DFT results

Formula & Case & Method & Calculated minimum direct energy gap [eV] \\
\hline
2H-SiGe & +3.6% biaxial strain in the (0001) plane & HSE & 0.455 \\